Compound	Space group	Case	Theory	Isotropic average of the lattice thermal conductivity tensor at room temperature [W/m·K]	Directionally averaged lattice thermal conductivity at room temperature without isotope scattering [W/m·K]
MgZnO2	Pmmn	at 12 GPa	PET-OMat-S (machine-learned potential)	15.61	15.93